We ran HSE06 on r²SCAN+rVV10 geometries on an M-phase (P21/c) Hf$_{0.5}$Zr$_{0.5}$O$_{2}$ (010) film with 6 layers of metal ions and vacuum on both sides (Hf and Zr in alternate planes, with 1 H2O taken up on each face per 27 Å² cell) (remark: not checked against measurements; sensitive to the arrangement of H; the k-mesh can miss a band edge) and found that its ionisation energy (face with the higher vacuum level) is 7.85 eV, its ionisation energy (face with the lower vacuum level) is 7.62 eV, its electron affinity (face with the higher vacuum level) is 2.31 eV, its electron affinity (face with the lower vacuum level) is 2.08 eV and its calculated band gap (counting any surface states) is 5.54 eV.
We ran HSE06 on r²SCAN geometries on an In atom (neighbours O at 2.07, 2.11, 2.16, 2.25 and 2.37 Å; nearest metal Zn at 3.15 Å; 6.42 Å from the defect) at an O vacancy holding one H (charge 0; as H on metal; the missing O was bonded to 3 Ga; nearest metals Ga at 1.8 Å, Ga at 2.0 Å, Ga at 2.3 Å, In at 2.9 Å and Zn at 3.1 Å) in amorphous In-Ga-Zn oxide (In:Ga:Zn = 1:4:1) (remark: a learned potential made the glass; the structure isn't a minimum in HSE06; this form is never the stable one in HSE06) and found that its net s spin on the atom (in its PAW sphere) is 0.002 electrons, its net p spin on the atom (in its PAW sphere) is 0.001 electrons and its net d spin on the atom (in its PAW sphere) is 0.000 electrons.